{"compound": "interstitial O atom near the interface of a SiO₂ layer on Si(110)", "system": "Δz = 1.2 Å into Si from interface 2, 2 Si bonded in the 0 state, 2 Si in the -2 state", "method": "r2SCAN", "remark": "one site in one model; one charge is only metastable; its rebonding leaves an atom further out short of a bond; the same calculation in HSE06 missed its lab check", "0/-2 trap level above the silicon valence band edge [eV]": 2.10}
{"compound": "an O vacancy with added N near the interface of La-doped HfO2/SiO2 on Si(001)", "system": "0.2 Å into the amorphous HfO2 from interface 2, the first interface of SiO2 with HfO2", "method": "HISS", "remark": "one site in one model; one charge is only metastable; the same calculation in HSE06 missed its lab check", "+1/0 trap level above the silicon valence band edge [eV]": -1.66}
{"compound": "nitrogen vacancy with added chlorine near the interface between Si₃N₄ and (001) silicon", "system": "0.1 Å from interface 1 on the Si side", "method": "TASK", "remark": "one site in one model; one charge is only metastable; includes a wider rearrangement of the stack; the same calculation in HSE06 missed its lab check", "-1/-2 trap level above the silicon valence band edge [eV]": 1.39}